DFT results

We ran r2SCAN+rVV10 on Sc/Nb co-doped orthorhombic Pbcn ZrO2 with 12.5% Sc and 12.5% Nb on the cation sites (stress-free, one quasi-random Zr24Sc4Nb4O64 cell) (remark: not checked against measurements) and found that its energy relative to the polar Pca21 phase is 72.4 meV per formula unit.
We ran DFT-r2SCAN on antipolar orthorhombic ZrO2 (space group Pbca) in which tantalum substitutes for 12.5% of the cations and nitrogen for 6.25% of the anions (stress-free, one quasi-random Zr28Ta4O60N4 cell) (remark: not checked against measurements) and found that its energy relative to the polar Pca21 phase is -3.2 meV per formula unit.
When antipolar orthorhombic (Pbca) Hf0.5Zr0.5O2 with W on 6.25% of the cation sites and charge-compensating vacancies on 3.12% of the cation sites (stress-free, one quasi-random Zr15Hf14W2O64 cell) is calculated with HSE06 on r2SCAN+rVV10 geometries (remark: not checked against measurements), the energy relative to the polar Pca21 phase is 3.8 meV per formula unit.
When cerium-doped ZrO2 in the monoclinic P21/c structure (12.5% of cation sites, layer-by-layer filling of adjoining cation planes perpendicular to the ferroelectric phase's a axis) (stress-free, Zr28Ce4O64 cell) is calculated with r2SCAN+rVV10 (remark: not checked against measurements), the energy relative to the polar Pca21 phase is -16.3 meV per formula unit.
We ran HSE06 on r2SCAN+rVV10 geometries on non-polar orthorhombic (Pbcn) HfO2 with Al on 6.25% of the cation sites and compensating vacancies on 1.56% of the O sites (stress-free, one quasi-random Hf30Al2O63 cell) (remark: not checked against measurements) and found that its energy relative to the polar Pca21 phase is -5.8 meV per formula unit.
When non-polar orthorhombic (Pbcn) HfO2 with Zr on 25% of the cation sites, with the dopants filling adjacent cation planes in turn, normal to the polar phase's a axis (stress-free, Hf24Zr8O64 cell) is calculated with r2SCAN+rVV10 (remark: not checked against measurements), the energy relative to the polar Pca21 phase is 78.0 meV per formula unit.
When Al-substituted Pbca HfO2 (6.25% of cation sites) carrying both compensating (1.56%) and uncompensated (1.56%) vacancies on the O sublattice (stress-free, one quasi-random Hf30Al2O62 cell) is calculated with DFT (LDA) (remark: not checked against measurements), the energy relative to the polar Pca21 phase is 12.0 meV per formula unit.
When tetragonal (P42/nmc) ZrO2 with La on 3.12% of the cation sites, Y on 3.12% of the cation sites and compensating vacancies on 1.56% of the O sites (stress-free, one quasi-random Zr30LaYO63 cell) is calculated with HSE06 on r2SCAN+rVV10 geometries (remark: the same calculation in r2SCAN+rVV10 missed its lab check), the energy relative to the polar Pca21 phase is 5.9 meV per formula unit.
We ran DFT (LDA) on titanium-doped ZrO2, monoclinic P21/c polymorph, 25% cation-site doping (stress-free, one quasi-random Zr24Ti8O64 cell) (remark: not checked against measurements) and found that its energy relative to the polar Pca21 phase is -59.1 meV per formula unit.
We ran DFT-PBEsol on tetragonal (P42/nmc) Hf0.5Zr0.5O2 with La on 3.12% of the cation sites and Ta on 3.12% of the cation sites (stress-free, one quasi-random Hf15Zr15LaTaO64 cell) (remark: the same calculation in r2SCAN+rVV10 missed its lab check) and found that its energy relative to the polar Pca21 phase is 43.7 meV per formula unit.
When antipolar orthorhombic (Pbca) Hf0.5Zr0.5O2 with Gd on 6.25% of the cation sites, Ce on 3.12% of the cation sites and compensating vacancies on 1.56% of the O sites (stress-free, one quasi-random Zr15Hf14Gd2CeO63 cell) is calculated with DFT-PBEsol (remark: not checked against measurements), the energy relative to the polar Pca21 phase is -5.8 meV per formula unit.
When titanium-doped HfO2, monoclinic P21/c polymorph, 9.38% cation-site doping (stress-free, one quasi-random Hf29Ti3O64 cell) is calculated with DFT (LDA) (remark: not checked against measurements), the energy relative to the polar Pca21 phase is -55.9 meV per formula unit.